With HSE06 hybrid DFT, we obtain for a (110)-oriented Hf2FeIn surface (P4/mmm, No. 123) (4.3-Å-thick slab) (remark: doubtful: it includes the strain energy of another functional's geometry) a surface energy of 1.6 J/m2.

With HSE06 hybrid DFT, we obtain for an As dopant on a Zn site (AsZn) in LiNbO3-type ZnGeO3 (1 out of 8) (remark: doubtful: it includes the strain energy of another functional's geometry) a ΔE_sub of 4.7 eV.

With DFT (PBEsol), we obtain for Ta4MoC4 (I4/m, No. 87) a compression modulus of 299 GPa.

With r2SCAN+SOC, we obtain for a neutral Ta-site vacancy (VTa) (site 2 of 2) in ordered Ta2W0.5Mo2.5 (P4/mmm, No. 123) (40-atom supercell) a DOS near EF (about ±0.4 eV) of 0.646 states/eV per atom.

Calculations on MgZnHg4Se6 (Cm, No. 8) with HSE06 hybrid DFT yield a formation energy of -0.6 eV per atom.

With r2SCAN meta-GGA, we obtain for a neutral Ta antisite on the Ti site (TaTi) (site 2 of 3) in Ti3Ta2NbRu6 (I4mm, No. 107) (24-atom supercell) an average displacement of first-nearest-neighbor atoms away from the defect site of 0.022 Å and a maximum host-atom displacement of 0.025 Å.

Calculations on a neutral S-site vacancy (VS) (site 1 of 3) in ordered PtS0.75Te1.25 (P3m1, No. 156) (36-atom supercell) with r2SCAN+D3(BJ) yield an average displacement of first-nearest-neighbor atoms away from the defect site of 0.056 Å and a maximum host-atom displacement of 0.134 Å.

With r2SCAN meta-GGA, we obtain for an Os dopant on a Fe site (OsFe) in ScFeAl5 (P4/mmm, No. 123) (1 out of 4) a DOS near EF (about ±0.4 eV) of 0.387 states/eV per atom.

With r2SCAN meta-GGA, we obtain for a Ti dopant on an In site (TiIn) in phi-AgIn2 (I4/mcm, No. 140) (1 out of 16) (remark: doubtful) a ΔE_sub of 0.6 eV.

With r2SCAN meta-GGA, we obtain for a Li dopant on a W site (LiW) in alpha-WO3 (P4/nmm, No. 129) (1 out of 8) (remark: doubtful: two programs disagree under PBEsol) a largest on-site spin moment of 1.366 μB.

With DSH, we obtain for neutral O in an interstitial position (O(i)) in KLiMnCl6 (P312, No. 149) (27-atom supercell) a calculated E_LUMO − E_HOMO of 0.000 eV, a net spin magnetic moment per cell of 11 μB and a largest on-site spin moment of 3.722 μB.

With HSE06+D3(BJ), we obtain for a Se dopant on a Te site (Se(Te)) in V3Te2 (I4/mmm, No. 139) (1 out of 10) a DOS near EF (about ±0.4 eV) of 0.534 states/eV per atom.

With GAM, we obtain for Ta4Nb2VC7 (R3m, No. 160) a DOS near EF (about ±0.4 eV) of 0.382 states/eV per atom.

With HSE06 hybrid DFT, we obtain for a (001)-oriented NaIn2I3 surface (Immm, No. 71) (7.2-Å-thick slab) a surface energy of 0.1 J/m2.

Calculations on Ba2SiTe4 (P21/m, No. 11) with DD-RSH-CAM+SOC yield a calculated largest energy gap near the Fermi level of 1.939 eV and a calculated E_LUMO − E_HOMO of 1.939 eV.

Calculations on a (100)-oriented In2Te surface (Cmcm, No. 63) (4.3-Å-thick slab) with r2SCAN meta-GGA yield a mean nearest-neighbour distance of 2.912 Å, a z_max − z_min of the slab's atomic positions of 3.017 Å and a min. internuclear distance of 2.901 Å.

Calculations on the (100) surface of FrNa2AsS4 (I-42m) (10.8 Å film) with DFT (PBEsol) yield a conduction band minimum below the vacuum level of 3.6 eV.

Calculations on a neutral K vacancy in KTlCl2 (R-3m) (28-atom cell) with DD-r2SCANH yield a calculated largest energy gap near the Fermi level of 4.758 eV, a net spin magnetic moment per cell of 1 μB and a largest on-site spin moment of 0.078 μB.

With rVV10, we obtain for S substituting for Sb in SbAsTe3 (C2/m) (1 in 6) a ΔE_sub of 1.1 eV.

Calculations on a neutral P-site vacancy (VP) in BaAg6P2 (P4/mmm, No. 123) (36-atom cell, chemical potentials of the pure elements) with r2SCAN meta-GGA yield a formation enthalpy of 0.8 eV.

Calculations on a (10-11)-oriented Cr2Pd2C surface (R-3m, No. 166) (4.8-Å-thick slab) with HSE06 hybrid DFT yield a magnetization M of 1.3 μ_B/atom.

With HSE06 hybrid DFT, we obtain for a Ti dopant on a vanadium site (Ti(V)) in Hf2VN3 (P-3m1, No. 164) (1 out of 4) (remark: doubtful) a DOS near EF (about ±0.4 eV) of 0.285 states/eV per atom.

With r2SCAN meta-GGA, we obtain for a neutral Ga antisite on the Zr site (GaZr) (site 1 of 2) in Zr4GaSnN2 (P-6m2, No. 187) (32-atom supercell) an average displacement of first-nearest-neighbor atoms away from the defect site of 0.181 Å and a maximum host-atom displacement of 0.182 Å.

With r2SCAN+SOC, we obtain for a neutral Au-site vacancy (VAu) (site 3 of 3) in TaAu5 (P4/mmm, No. 123) (24-atom supercell) a DOS near EF (about ±0.4 eV) of 0.472 states/eV per atom.